Calculated properties

[r2SCAN meta-GGA] La3GaAl3 in C2/m, #12: mean net atomic charge of La from Bader analysis = 1.17 e, mean net atomic charge of Ga from Bader analysis = -1.43 e, mean net atomic charge of Al from Bader analysis = -0.69 e
[r2SCAN meta-GGA] Ca3La3Ni4 in Amm2, #38: mean net atomic charge of La from Bader analysis = 0.96 e, mean net atomic charge of Ni from Bader analysis = -1.46 e
[r2SCAN meta-GGA] EuPd3Al2 in P6/mmm, #191: mean net atomic charge of Eu from Bader analysis = 1.36 e, mean net atomic charge of Pd from Bader analysis = -1.50 e, mean net atomic charge of Al from Bader analysis = 1.57 e
[r2SCAN meta-GGA] Sr6AgIn5 in Cmmm, #65: mean net atomic charge of Sr from Bader analysis = 1.28 e, mean net atomic charge of Ag from Bader analysis = -1.22 e, mean net atomic charge of In from Bader analysis = -1.29 e
[r2SCAN meta-GGA] tetragonal Lu2Ge2O7: mean net atomic charge of Lu from Bader analysis = 2.26 e, mean net atomic charge of Ge from Bader analysis = 2.48 e, mean net atomic charge of O from Bader analysis = -1.36 e
[r2SCAN meta-GGA] HfNi2Si3 in I4/mmm: mean net atomic charge of Hf from Bader analysis = 1.77 e, mean net atomic charge of Ni from Bader analysis = -1.06 e, mean net atomic charge of Si from Bader analysis = 0.12 e
[r2SCAN meta-GGA] SrAu6In2Al2 in C2/m, #12: mean net atomic charge of Sr from Bader analysis = 1.46 e, mean net atomic charge of Au from Bader analysis = -1.01 e, mean net atomic charge of In from Bader analysis = 0.57 e, mean net atomic charge of Al from Bader analysis = 1.74 e
[r2SCAN meta-GGA] Y2NiAuAl6 in P4mm, #99: mean net atomic charge of Y from Bader analysis = 1.64 e, mean net atomic charge of Ni from Bader analysis = -3.09 e, mean net atomic charge of Au from Bader analysis = -3.24 e, mean net atomic charge of Al from Bader analysis = 0.51 e
[r2SCAN meta-GGA] Pd4Pt in I4/m: mean net atomic charge of Pd from Bader analysis = 0.05 e, mean net atomic charge of Pt from Bader analysis = -0.20 e
[r2SCAN+rVV10] SbP2O6F2 in P-3, #147: mean net atomic charge of Sb from Bader analysis = 2.68 e, mean net atomic charge of P from Bader analysis = 3.90 e, mean net atomic charge of O from Bader analysis = -1.47 e, mean net atomic charge of F from Bader analysis = -0.82 e
[r2SCAN+rVV10] LaAg2SbSe4 in Imma, #74: mean net atomic charge of Ag from Bader analysis = 0.41 e, mean net atomic charge of La from Bader analysis = 1.81 e, mean net atomic charge of Sb from Bader analysis = 0.97 e, mean net atomic charge of Se from Bader analysis = -0.90 e
[r2SCAN meta-GGA] MnCoZn2 in I4/mmm, #139: mean net atomic charge of Mn from Bader analysis = 0.42 e, mean net atomic charge of Co from Bader analysis = -0.30 e, mean net atomic charge of Zn from Bader analysis = -0.06 e